Simulation summary

Formula  Space group  Case  Functional  Result
Fe2IrGa  F-43m  -  r2SCAN  reflectivity at 450 nm 40 %; reflectivity at 550 nm 60 %; reflectivity at 633 nm 64 %; reflectivity at 650 nm 64 %
orthorhombic SrAgSn  Pnma  -  r2SCAN  bare plasma frequency ωpl 3.30 eV; √⟨v_F²⟩ 4.56 ×10⁵ m/s; product of resistivity and mean free path 22.1 ×10⁻¹⁶ Ω m²; ωp,min 2.50 eV; max. plasma freq. 4.07 eV; ρλ along the most favorable axis 14.5 ×10⁻¹⁶ Ω m²
monoclinic Sr2Cu(PO4)2  C2/m  -  r2SCAN  average net Bader charge per Sr atom 1.70 e; average net Bader charge per Cu atom 1.24 e; average net Bader charge per P atom 3.86 e; average net Bader charge per O atom -1.54 e
tetragonal Ti5Sb8  I4122  recoil-free γ-ray resonance absorption by antimony-121  r2SCAN  mean isomer shift δ with respect to InSb -0.35 mm/s
monoclinic MnZrTe4  P2/m  -  r2SCAN+rVV10  magnetisation μ0M 0.22 T; spin polarization at the Fermi level 66 %
monoclinic Rb2CdUTe4  P2/m  -  r2SCAN+rVV10  spin polarization P of the electric current 100 %
Sr5Ag2O8  I4/mmm  -  r2SCAN  average net Bader charge per Ag atom 0.99 e; average net Bader charge per Sr atom 1.59 e; average net Bader charge per O atom -1.24 e
tetragonal Ba2CaAu3Sn4  P-4m2  -  r2SCAN  bulk modulus 54 GPa
tetragonal CaNi2Zn9  I41/amd  -  r2SCAN  occupation n_3d per Ni atom 9.1; occupied Ni 3d band center relative to the Fermi level -1.71 eV; occupation n_3d per Zn atom 10; occupied Zn 3d band center relative to the Fermi level -7.53 eV
trigonal KLiTeI6  P312  -  r2SCAN+rVV10  shortest Li–I distance 2.94 Å; shortest Te–I distance 2.96 Å; shortest K–I distance 3.44 Å
orthorhombic La2CuSi  Amm2  -  r2SCAN  cell volume per atom 26 A^3/atom
orthorhombic Sc3Ni2Si3  Cmcm  -  r2SCAN  volume-normalized absorption cross section of a small nanosphere in water (400–700 nm) 15 μm²/μm³; volume-normalized absorption cross section of a small nanosphere in water (700–1350 nm) 5.9 μm²/μm³
tetragonal HfZr9Zn2  P4/mmm  -  r2SCAN  absolute value of eQV_zz/h at the zinc nucleus 2.22 MHz; maximum zinc nuclear quadrupole resonance (NQR) frequency 0.667 MHz
monoclinic Pt8SiB2  C2/m  -  r2SCAN  elastic stiffness constant C11 293 GPa; elastic stiffness constant C12 221 GPa; elastic stiffness constant C13 210 GPa; elastic stiffness constant C22 206 GPa; elastic stiffness constant C23 182 GPa; elastic stiffness constant C33 301 GPa
tetragonal AgCu2SiS4  I-42m  -  r2SCAN  unscreened Drude plasma energy 1.95 eV; minimum unscreened plasma energy over polarizations 1.77 eV; lowest plasmon frequency 17.99 eV; solar absorptivity of the opaque material 75 %; T_lum (film thickness 10 nm) 92 %; spectral width of the indefinite-permittivity range 0.00 eV
orthorhombic Sr2MoO4  Pbca  -  HSE06  computed smallest valence-to-conduction band separation at the same k-point 1.45 eV